DFT results

compound & system & theory & remark & result \\
\hline
reaction NH3* + Cl* → NH2* + HCl* on Mo/Si-terminated tetragonal MoSi2(110) & - & harmonic transition-state theory on optB88-vdW//rev-vdW-DF2 & the same calculation in rev-vdW-DF2 missed its lab check on barriers & log10 of the forward reaction rate per site in s⁻¹ at unit coverages and 200 °C -3.5; log10 of the forward reaction rate per site in s⁻¹ at unit coverages and 300 °C -0.9; log10 of the forward reaction rate per site in s⁻¹ at unit coverages and 400 °C 1.0; base-10 logarithm of the per-site reverse rate constant in s⁻¹ at 300 °C and unit coverages 10.1 \\
MeNH2 adsorbed on fluorinated monoclinic HfO2(-111), with 18.3 F per nm² & 0.76 intact molecules per nm² & RPA@PBEsol//r2SCAN+rVV10 & not checked against measurements; the surface is metastable, as it has a lower form; a bond of the surface opens & ΔE_ads (negative means binding) -1.58 eV \\